Computed values

## O-deficient site (V_O) with added N close to the a-HfO2/a-InGaZn4O7 interface, 1.8 Å into the amorphous InGaZn4O7 from interface 1
HSE06 results
remark: one site in one model; a lower structure may be missing; the defect moves or rebonds away from this site; includes a wider rearrangement of the stack; not checked against measurements
binding energy of N relative to a free N atom (positive if bound), Fermi level at the VBM of amorphous InGaZn4O7: 7.25 eV
binding energy Eb referenced to an isolated N atom, positive for a bound state, for the Fermi level at the middle of the amorphous InGaZn4O7 band gap: 3.58 eV

## N-decorated V_O near the interface between the (001) face of monoclinic HfO2 and amorphous SiO2, 0.8 Å into the monoclinic HfO2 from interface 2
r²SCAN results
remark: one site in one model; a lower state of another sort isn't counted; the passivant doesn't stay bonded at the defect; not checked against measurements
binding energy (positive if bound) relative to a free N atom (Fermi level at the VBM of monoclinic HfO2): 4.00 eV